With transition-state theory on optB88-vdW//r2SCAN+rVV10 (no better than guessing on published processes), we obtain for the initial uptake of bis(acetylacetonato)dicarbonylruthenium with no inhibitor on Mo native oxide (a-MoO₃ model, OH density 4.1 nm⁻²) versus a-SiO₂ (OH density 4.1 nm⁻²) (precursor at 10 Pa) (remark: r2SCAN+rVV10 missed its lab check on sticking probabilities; first steps on ideal surfaces, not a film's selectivity; one patch of a glass that a learned potential made; the limits are for a further step that takes 1 s or no time; the slab has a lower form; this approach missed its lab check on selectivity; uptake on SiO2 is rough; uptake on oxidised Mo is rough) a lower limit of log10 of the uptake rate on oxidized Mo over that on SiO₂ at 150 °C of -1.8 and an upper bound on log10(r_ox-Mo/r_SiO₂) at 150 °C of 5.8.